Calculated properties

harmonic transition-state theory on RPBE//rev-vdW-DF2 gives the conversion of adsorbed CH2CHCHCH2O and adsorbed oxygen into adsorbed CH2CHCHCHO and adsorbed OH on Ru(0001) a common logarithm of the rate constant of the forward reaction in s⁻¹ per site, at 200 °C and unit coverages of -2.8, a common logarithm of the rate constant of the forward reaction in s⁻¹ per site, at 300 °C and unit coverages of 0.0, a common logarithm of the rate constant of the forward reaction in s⁻¹ per site, at 400 °C and unit coverages of 1.9 and a 300 °C reverse rate constant per site at unit coverages, log10(k/s⁻¹) of 0.9. harmonic transition-state theory on RPBE//rev-vdW-DF2 predicts that CHCC* → CH* + C2* on Mo(321) has a log10(kf/s⁻¹) at 200 °C of 3.4, a log10(kf/s⁻¹) at 300 °C of 5.0, a log10(kf/s⁻¹) at 400 °C of 6.2 and a 300 °C reverse rate constant per site at unit coverages, log10(k/s⁻¹) of 3.2. harmonic transition-state theory on r2SCAN+rVV10//rev-vdW-DF2 predicts that the reaction Ir(cod)(Cp)* + O* → Ir(cod)* + cyclo[CH(O)CHCHCHCH]* on Ir(111) (cod: 1,5-cyclooctadiene) (remark: the same calculation in rev-vdW-DF2 missed its lab check on barriers; the path may rise further; only an estimate, as no saddle converged) has a common logarithm of the rate constant of the forward reaction in s⁻¹ per site, at 200 °C and unit coverages of 2.4, a common logarithm of the rate constant of the forward reaction in s⁻¹ per site, at 300 °C and unit coverages of 4.3, a common logarithm of the rate constant of the forward reaction in s⁻¹ per site, at 400 °C and unit coverages of 5.7 and a 300 °C reverse rate constant per site at unit coverages, log10(k/s⁻¹) of -17.8. harmonic transition-state theory on rev-vdW-DF2 gives the reaction MoO2Cl* → MoOCl* + O* on Si-terminated tetragonal MoSi2(112) (remark: this method missed its lab check on barriers; the surface itself rearranges; the saddle has no imaginary mode on a rigid slab) a log10(kf/s⁻¹) at 200 °C of 3.4, a log10(kf/s⁻¹) at 300 °C of 5.0 and a log10(kf/s⁻¹) at 400 °C of 6.1. harmonic transition-state theory on rev-vdW-DF2 predicts that the reaction Al(C2H5)(Cp)* → Al(Cp)* + C2H5* on Al/Rh-terminated RhAl(110) (remark: this method missed its lab check on barriers) has a log10(kf/s⁻¹) at 200 °C of 1.9, a log10(kf/s⁻¹) at 300 °C of 4.0, a log10(kf/s⁻¹) at 400 °C of 5.5 and a 300 °C reverse rate constant per site at unit coverages, log10(k/s⁻¹) of 4.9. harmonic transition-state theory on r2SCAN+rVV10//rev-vdW-DF2 gives the dissociation of adsorbed SiHF into adsorbed SiF and H on Rh(111) (remark: the same calculation in rev-vdW-DF2 missed its lab check on barriers; the saddle is mainly another motion than the bond's breaking; the slab's lower magnetic state isn't used) a log10(kf/s⁻¹) at 200 °C of 12.3, a log10(kf/s⁻¹) at 300 °C of 12.3, a log10(kf/s⁻¹) at 400 °C of 12.3 and a 300 °C reverse rate constant per site at unit coverages, log10(k/s⁻¹) of 3.4. harmonic transition-state theory on rev-vdW-DF2 gives the reaction CH2CH* → C2H2* + H* on Sc/Si-terminated ScSi(010) (axes c < a < b) (remark: this method missed its lab check on barriers) a log10(kf/s⁻¹) at 200 °C of 1.9, a log10(kf/s⁻¹) at 300 °C of 3.6 and a log10(kf/s⁻¹) at 400 °C of 4.9.